Computed values

Formula & Space group & Functional & Result \\
\hline
TiMnNi₂Pt₂Al₂ & P-4m2, #115 & DFT-r2SCAN & states at Fermi level with spin-orbit coupling 0.59 per eV per atom; cohesive energy with spin-orbit coupling 5.06 eV/atom \\
calcium chromite spinel & - & r2SCAN+U & field gradient's asymmetry (O) 0.00; quadrupole coupling size (O) 2.73 MHz; highest NQR line (O) 0.820 MHz \\